DFT results

lecontite (NH₄NaSO₄·2H₂O) by r²SCAN+rVV10 => electron mass (along a) 0.54 m_e, electron mass (along b) 0.55 m_e, electron mass (along c) 0.56 m_e
Mg₂PtCu (space group I4̄m2, no. 119) by DFT-r2SCAN => electrons per atom (filled shells, Pt 5d) 9.4, band centre from the Fermi level (filled shells, Pt 5d) -3.29 eV, electrons per atom (filled shells, Cu 3d) 9.8, band centre from the Fermi level (filled shells, Cu 3d) -2.86 eV
C₈H₁₂CuN₆O₈ (space group P2₁/c, no. 14) by r²SCAN+rVV10 => electron density of states mass 18 m_e, effective density of conduction states at 300 K 1.9e+21 per cm³, distance to the next conduction band of its spin 0.98 eV, hole mass 26 m_e, hole density of states mass 11 m_e, effective density of valence states at 300 K 9.8e+20 per cm³
CuC₄N₁₀H₁₀Br₂ (space group P1̄, no. 2) by r²SCAN+rVV10 => hole mass (at 2° from [1−10]) 3.9 m_e, hole mass (at 3° from c) 26 m_e